First-principles data

r2SCAN meta-GGA run on Si [Fd-3m], interstitial Mg at the 90° Shockley partial, Burgers vector 1/6⟨112⟩, line along ⟨110⟩, glide plane (111), core structure: glide set, with the single-period reconstruction, one defect per 15.4 Å of line (remark: this method missed its lab check; the clean core has a lower form, which was corrected for) finished: binding energy to the dislocation (positive if they attract, Fermi level 0.08 eV above the valence band) = 0.73 eV, binding energy to the dislocation (positive if they attract, Fermi level 0.59 eV above the valence band) = 1.10 eV
HSE06 on r2SCAN geometries run on gallium arsenide (GaAs) [F-43m, #216], interstitial O at the core of the 90° Shockley partial dislocation with As core atoms, Burgers vector 1/6⟨112⟩, line along ⟨110⟩, glide plane (111), core structure: glide set, with the double-period reconstruction, one defect per 16.0 Å of line (remark: the same calculation in r2SCAN missed its lab check in Si) finished: binding energy to the dislocation (positive if they attract, Fermi level 0.25 eV above the valence band) = 1.05 eV, binding energy to the dislocation (positive if they attract, Fermi level 1.11 eV above the valence band) = 1.86 eV
r2SCAN meta-GGA run on silicon carbide (SiC) [P63mc, #186], boron replacing silicon at the carbon-core 90° Shockley partial basal dislocation, 4H polytype, Burgers vector 1/3⟨1-100⟩, line along ⟨11-20⟩, glide plane (0001), core structure: glide set, with the single-period reconstruction, one defect per 12.3 Å of line (remark: this method missed its lab check in Si) finished: binding energy to the dislocation (positive if they attract, Fermi level 0.51 eV above the valence band) = 0.99 eV, binding energy to the dislocation (positive if they attract, Fermi level 2.07 eV above the valence band) = 0.54 eV